Computed values

Ge2 Hg2 Mn1 [Fmmm, No. 69] / GGA-PBEsol (remark: not the ground state) / density of states within about 0.2 eV of the Fermi level: 0.390 states/eV per atom / spin polarisation near the Fermi level: 46.19 % / largest spin moment on one atom: 0.778 μB
Cs4 F12 Mn3 Ni1 [R-3m, No. 166] / PBE+U / net magnetic moment: 0.3 μB/atom
LaYO3 [P3m1], +1.5% uniaxial strain along [0001], other dimensions held / PET-OMAD-S+D3(BJ) (machine-learned potential) / lowest optical phonon at the zone centre (negative if imaginary): 131.1 cm⁻¹
N3 Nb1 Ta2 [R32, No. 155], -1.6% biaxial strain in the (10-10) plane / DFT-LDA / volume: 10 Å³/atom
Be1 Hg3 Te6 Zn2 [Cm, No. 8] / GGA-PBEsol / formation energy: -0.2 eV/atom
Co3 Ru2 Si10 [R-3m, No. 166] / PET-OMat-S (machine-learned potential) / formation energy: -0.4 eV/atom
Al1 In4 N6 Sc1 [Cm, No. 8], +1% uniaxial strain along [100] / PET-MAD-S 1.6 (machine-learned potential) / volume: 14 Å³/atom
Cd1 Hg2 Se3 [Imm2, No. 44] / GGA-PBEsol (remark: without LO-TO splitting) / highest zone-center phonon frequency: 185 cm-1
Ca2 S1 Se1 [P-6m2, No. 187] / MACE-MPA-0 (machine-learned potential) / lowest optical phonon at the zone centre (negative if imaginary): 94.23 cm⁻¹
half-Heusler LiZnP, +2% biaxial strain in the (001) plane / mBJ (remark: doubtful: the result may have an error that comes from the set-up or the analysis) / mean electron effective mass: 0.36 m_e
Si1 Sn1 [P-6m2, No. 187] / DFT-LDA / volume: 27 Å³/atom
B5 Ga1 N6 [P-62m, No. 189], -2.4% biaxial strain in the (11-20) plane, other dimensions held / SevenNet-0+D3(BJ) (machine-learned potential) (remark: doubtful: it relaxed to a cell whose proportions differ from the given one's by over 8%) / energy relative to the unstrained cell: 12.91 meV/atom / mean in-plane stress, positive in tension: -8.662 GPa
Fe6 Lu3 Ni2 Tl1 [P6_3/mmc, No. 194] / GGA-PBE / formation energy: -0.1 eV/atom
Ga1 In1 O6 Y2 [P-6m2, No. 187], +2% uniaxial strain along [1-100] / GGA-PBEsol / hole mass (harmonic mean over directions): 1.128 m_e / energy relative to the unstrained cell: 2.360 meV/atom / uniaxial stress, positive in tension: 2.983 GPa
Nb1 O8 Ta1 Y2 [C2, No. 5], +2.4% biaxial strain in the (010) plane / GGA-PBE (remark: doubtful) / hole mass (harmonic mean over directions): 1.732 m_e
GeSiO4 [P21], -2.4% biaxial strain in the (100) plane / GGA-PBE / hole mass (harmonic mean over directions): 2.736 m_e / energy relative to the unstrained cell: 3.349 meV/atom / mean in-plane stress, positive in tension: -1.271 GPa
Ge3 Ir4 Si1 [Pm, No. 6] / DFT-LDA / volume: 15 Å³/atom
Ge3Si [R3m], +2.4% biaxial strain in the (11-20) plane, other dimensions held / HSEsol (remark: doubtful: the step to a band edge, which was taken from another method's bands, may not hold here) / calculated band gap: 0.6 eV
Ca1 O4 Zn3 [P3m1, No. 156] / SevenNet-l3i5 (machine-learned potential) / shear modulus (Hill average): 23.42 GPa / Young's modulus (Hill average): 65.55 GPa / elastic constant C11: 153.1 GPa / elastic constant C12: 87.16 GPa / elastic constant C13: 81.48 GPa / elastic constant C33: 170.5 GPa
C1 Ge1 Sn2 [P-4m2, No. 115], at 1.5 GPa / r²SCAN / lowest optical phonon at the zone centre (negative if imaginary): 76.46 cm⁻¹
Bi2 Te1 [P-3m1, No. 164] / vdW-DF-cx (remark: doubtful) / density of states within about 0.4 eV of the Fermi level: 0.519 states/eV per atom
C3 Mo1 Ta2 [P-3m1, No. 164] / r²SCAN / formation energy: -0.4 eV/atom
Sn4Se5S3 [Cm], -2% biaxial strain in the (010) plane / GGA-PBEsol / calculated band gap: 0.2 eV
TeMoO6 [P4/mbm], at 20 GPa / GGA-PBEsol (remark: doubtful) / mean electron effective mass: 0.14 m_e
Ag4Sn [Ccce] / TPSS (remark: doubtful: it includes the strain energy of another functional's geometry) / formation energy: 0.1 eV/atom
Ge9 Si1 [R3m, No. 160] / MACE-MPA-0 (machine-learned potential) / elastic constant C44: 38.16 GPa / Poisson's ratio (Hill average): 0.258 / Vickers hardness (empirical estimate): 6.523 GPa / longitudinal speed of sound in a polycrystal: 5.190 km/s / transverse speed of sound in a polycrystal: 2.965 km/s / elastic Debye temperature: 344.7 K
SnSiO4 [I41md], +1% uniaxial strain along [001] / MACE-MPA-0 (machine-learned potential) / volume: 10 Å³/atom
Cd1 Hg1 Te2 [P-4m2, No. 115], at 4 GPa / PBE+D3 (remark: without LO-TO splitting) / highest zone-center phonon frequency: 173 cm-1
Si3 Y5 [P6_3/mcm, No. 193], -0.5% uniaxial strain along [0001] / GGA-PBEsol / density of states within about 0.4 eV of the Fermi level: 0.682 states/eV per atom / energy relative to the unstrained cell: 0.224 meV/atom / uniaxial stress, positive in tension: -0.585 GPa
NbF5 [I4/m], on the lattice of BiF5 / PBE+D3(BJ) / lowest optical phonon at the zone centre (negative if imaginary): -257.1 cm⁻¹ / mean electronic relative permittivity: 2.374
Al5 Ga1 N8 Y2 [P4/mmm, No. 123] / GGA-PBEsol / mean electron effective mass: 0.22 m_e
O6 Pb1 Sr1 Zr2 [P4/mmm, No. 123] / GGA-PBEsol (remark: doubtful) / mean electron effective mass: 0.83 m_e